DFT results

We ran r2SCAN+D3(BJ)+SOC on a neutral carbon vacancy (site 5 of 7) in Nb$_{3}$TaHf$_{3}$C$_{7}$ in Cm, no. 8 (calculated in a cell of 42 atoms) and found that its DOS within ~0.4 eV of E$_{F}$ is 0.258 states/eV per atom.

When PdYMg in P-62m, no. 189 is calculated with mTASK, the DOS within ~0.4 eV of E$_{F}$ is 0.652 states/eV per atom.

When zirconium at the vanadium position in A15 IrV$_{3}$ (1 in every 24 substituted) is calculated with HSEsol, the DOS within ~0.4 eV of E$_{F}$ is 0.415 states/eV per atom.

When a neutral zirconium vacancy (site 2 of 2) in TaZr$_{2}$HfN$_{4}$ in P3m1, no. 156 (calculated in a cell of 32 atoms) is calculated with r²SCAN, the DOS within ~0.4 eV of E$_{F}$ is 0.321 states/eV per atom.